Calculated properties

Q: What does DFT-HSE06 give for tetragonal ZnGeAs2(101)/tetragonal ZnSiAs2(101), lattice match 2 (remark: not checked against measurements)?
A: The valence band offset ΔE_v (positive if lower in the substrate) is 0.24 eV and the conduction band offset ΔE_c (positive if lower in the substrate) is -0.41 eV.

Q: What does r2SCAN+rVV10 give for tetragonal ZnSnAs2(101)/tetragonal CuInSe2(101), lattice match 2 (remark: this method missed its lab check)?
A: The valence band offset ΔE_v (positive if lower in the substrate) is 0.08 eV and the conduction band offset ΔE_c (positive if lower in the substrate) is 0.34 eV.

Task: estimate the r2SCAN+rVV10 with HSE06 band edges result for SiO2(100) [P4_12_12]/rhombohedral RbLuO2(10-14).
Answer: valence band offset ΔE_v (positive if lower in the substrate) -3.43 eV and conduction band offset ΔE_c (positive if lower in the substrate) -1.04 eV

Task: estimate the r2SCAN+rVV10 with HSE06 band edges result for hexagonal LaSeF(10-10)/orthorhombic Sb2Se3(100).
Answer: valence band offset ΔE_v (positive if lower in the substrate) 0.14 eV and conduction band offset ΔE_c (positive if lower in the substrate) 1.24 eV

Q: What does r2SCAN+rVV10 give for cubic AlP(110)/cubic AlAs(110)?
A: The valence band offset ΔE_v (positive if lower in the substrate) is -0.67 eV.

Q: What does r2SCAN+rVV10 with HSE06 band edges give for tetragonal PrOBr(001)/C-type Lu2O3(110) (remark: 4f levels left out)?
A: The valence band offset ΔE_v (positive if lower in the substrate) is -1.51 eV and the conduction band offset ΔE_c (positive if lower in the substrate) is -1.85 eV.

Q: What does r2SCAN+rVV10 with HSE06 band edges give for cubic ScF3(100)/spinel Co3O4(100)?
A: The valence band offset ΔE_v (positive if lower in the substrate) is -2.62 eV and the conduction band offset ΔE_c (positive if lower in the substrate) is 2.97 eV.

Task: estimate the r2SCAN+rVV10 with HSE06 band edges result for R-3m RbTbSe2(10-14) on F-43m NbRuSb(110) (remark: 4f levels left out).
Answer: valence band offset ΔE_v (positive if lower in the substrate) -1.26 eV and conduction band offset ΔE_c (positive if lower in the substrate) 0.28 eV

Q: What does r2SCAN+rVV10 with HSE06 band edges give for PbFCl-type NdOCl(001)/rock-salt MgO(100) (remark: 4f levels left out)?
A: The valence band offset ΔE_v (positive if lower in the substrate) is -1.94 eV and the conduction band offset ΔE_c (positive if lower in the substrate) is -2.70 eV.

Task: estimate the r2SCAN+rVV10 with HSE06 band edges result for tetragonal AlInP2(100) [zincblende (110)]/tetragonal Ga2AsP(100) [zincblende (110)] (remark: not checked against measurements).
Answer: valence band offset ΔE_v (positive if lower in the substrate) -0.46 eV and conduction band offset ΔE_c (positive if lower in the substrate) -0.03 eV

Q: What does r2SCAN+rVV10 with HSE06 band edges give for Pbam PbZrO3(001) on Cmcm SnSe(010)?
A: The valence band offset ΔE_v (positive if lower in the substrate) is -1.83 eV and the conduction band offset ΔE_c (positive if lower in the substrate) is 1.21 eV.

Task: estimate the r2SCAN+rVV10 with HSE06 band edges result for tetragonal HfO2(001)/monoclinic InNbO4(010).
Answer: valence band offset ΔE_v (positive if lower in the substrate) 0.16 eV and conduction band offset ΔE_c (positive if lower in the substrate) 1.59 eV

Q: What does r2SCAN+rVV10 with HSE06 band edges give for R-3m B6As(0001) on Fm-3m ZrO2(111)?
A: The valence band offset ΔE_v (positive if lower in the substrate) is 1.96 eV and the conduction band offset ΔE_c (positive if lower in the substrate) is 0.36 eV.

Q: What does r2SCAN+rVV10 with dielectric-dependent hybrid r2SCAN band edges give for tetragonal ZnGeP2(110)/tetragonal CuGaS2(110) (remark: not checked against measurements)?
A: The valence band offset ΔE_v (positive if lower in the substrate) is 0.33 eV and the conduction band offset ΔE_c (positive if lower in the substrate) is -0.08 eV.

Task: estimate the r2SCAN+rVV10 with HSE06 band edges result for Pbam PbZrO3(011) on I41/a BaMoO4(101).
Answer: valence band offset ΔE_v (positive if lower in the substrate) 1.44 eV and conduction band offset ΔE_c (positive if lower in the substrate) -0.55 eV

Q: What does r2SCAN+rVV10 with HSE06 band edges give for orthorhombic CaTiO3(001)/tetragonal MgF2(100)?
A: The valence band offset ΔE_v (positive if lower in the substrate) is 2.37 eV and the conduction band offset ΔE_c (positive if lower in the substrate) is -3.34 eV.

Task: estimate the r2SCAN+rVV10 with HSE06 band edges result for tetragonal PtS(110)/chalcopyrite AgInTe2(110).
Answer: valence band offset ΔE_v (positive if lower in the substrate) -0.53 eV and conduction band offset ΔE_c (positive if lower in the substrate) 0.24 eV

Q: What does r2SCAN+rVV10 with HSE06 band edges give for hexagonal ZnS(10-10) [4H polytype]/tetragonal InGaP2(001) [zincblende (100)]?
A: The valence band offset ΔE_v (positive if lower in the substrate) is -0.94 eV and the conduction band offset ΔE_c (positive if lower in the substrate) is 0.72 eV.

Q: What does DFT-HSE06 give for F-43m ZnS(100) on F-43m AlP(100), fit 2?
A: The valence band offset ΔE_v (positive if lower in the substrate) is -0.26 eV.

Task: estimate the r2SCAN+rVV10 with HSE06 band edges result for monoclinic HfS3(001)/rhombohedral NaYS2(0001).
Answer: valence band offset ΔE_v (positive if lower in the substrate) -1.28 eV and conduction band offset ΔE_c (positive if lower in the substrate) -2.53 eV

Task: estimate the r2SCAN+rVV10 with HSE06 band edges result for tetragonal BaS3(001)/cubic BeS(100).
Answer: valence band offset ΔE_v (positive if lower in the substrate) 1.07 eV and conduction band offset ΔE_c (positive if lower in the substrate) -0.56 eV

Q: What does r2SCAN+rVV10 with HSE06 band edges give for orthorhombic CaMnO3(001)/cubic AlP(110)?
A: The valence band offset ΔE_v (positive if lower in the substrate) is -1.62 eV and the conduction band offset ΔE_c (positive if lower in the substrate) is -1.98 eV.

Task: estimate the r2SCAN+rVV10 with HSE06 band edges result for cubic InP(100)/tetragonal Sr3Ti2O7(001).
Answer: valence band offset ΔE_v (positive if lower in the substrate) 1.85 eV and conduction band offset ΔE_c (positive if lower in the substrate) -0.23 eV

Task: estimate the DFT-HSE06 result for F-43m InSb(110) on P-4m2 HgCdTe2(100) [zincblende (110)], fit 4 (remark: this method missed its lab check).
Answer: valence band offset ΔE_v (positive if lower in the substrate) 0.53 eV and conduction band offset ΔE_c (positive if lower in the substrate) 0.16 eV